Al2 As1 Ga2 P3 (11-20) (R3m, no. 160), 3.9-Å-thick slab; DFT-LDA; ionization potential: 5.87 eV
Al1 Ga1 In1 Sb3 (11-20) (P3m1, no. 156), 6.6-Å-thick slab; HSE06 hybrid DFT; ionization potential: 5.10 eV
Al4 Ga2 Se3 Te3, free-standing 2D crystal; HSEsol (remark: doubtful); ionization potential: 5.84 eV
Ge2 H1 Si2, free-standing 2D crystal, H → Br in the outermost H layer; GGA-PBEsol; ionization potential: 5.18 eV